1. C9H6FNO3Te [P-1]: HSE06+D3 (remark: doubtful: two programs disagree under rVV10) average electron effective mass 3.10 m_0
2. Si3GeC2 [Cmc21], -0.5% uniaxial strain along [100]: r2SCAN meta-GGA average electron effective mass 0.31 m_0
3. TiMo3 [Fm-3m], +2% biaxial strain in the (111) plane: EAM (force field) cell volume per atom 16.5 Å³/atom
4. Sc2LiAgTe4 [Ima2]: HSE06 hybrid DFT theoretical bandgap energy 1.06 eV
5. TiTa2Si2 [P4/mbm]: GGA-PBEsol cell volume per atom 15.2 Å³/atom
6. Cd3Zn3S2Se4 [Pm]: GLLB-SC hole effective mass m_h* harmonically averaged over directions 0.339 m_0
7. NaAs3O4Br2 [Amm2]: r2SCAN meta-GGA cell volume per atom 15.9 Å³/atom
8. SrPb2Te3 [P-3m1]: HSE06 hybrid DFT single-crystal elastic constant C13 29.71 GPa, single-crystal elastic constant C33 59.83 GPa, single-crystal elastic constant C44 35.46 GPa, isotropic Poisson ratio (VRH) 0.250, polycrystalline P-wave velocity 3.209 km/s, polycrystalline shear wave velocity 1.852 km/s
9. MgSb2O6 [P-31m]: r2SCAN meta-GGA average electron effective mass 0.33 m_0
10. Ba3Sc4O9 [R-3], -3% biaxial strain in the (0001) plane: GGA-PBEsol lattice strain perpendicular to the (0001) planes 1.516 %
11. InAl3BP5 [R3m]: GGA-PBEsol formation energy -0.26 eV atom⁻¹
12. TiWNi2Si2 [P21/m]: PET-OMat-S (machine-learned potential) G_H 102.3 GPa, VRH Young's modulus 263.2 GPa, isotropic Poisson ratio (VRH) 0.287, polycrystalline P-wave velocity 6.280 km/s, polycrystalline shear wave velocity 3.433 km/s, θ_D from the mean sound velocity 485.7 K
13. CaFe7O12 [Im-3]: GGA-PBEsol (remark: not the ground state) lattice parameter along the a axis 7.102 angstrom, average distance from the Fe site to the atoms in its nearest-neighbour shell 1.881 angstrom
14. HfNi4Zn2Ge [P4/mmm]: GGA-PBEsol electronic DOS in a window of about ±0.2 eV centered on the Fermi energy 0.560 states/eV per atom, G_H 52.54 GPa, VRH Young's modulus 143.1 GPa, single-crystal elastic constant C11 275.7 GPa, single-crystal elastic constant C12 82.27 GPa, single-crystal elastic constant C13 159.5 GPa
15. NaLaTa2O6 [Fm-3m]: MACE-MPA-0 (machine-learned potential) (remark: without LO-TO splitting) ω_max(Γ) 785 cm⁻¹
16. carbon tetraiodide (CI4) [Fdd2]: rev-vdW-DF2 cell volume per atom 37.7 Å³/atom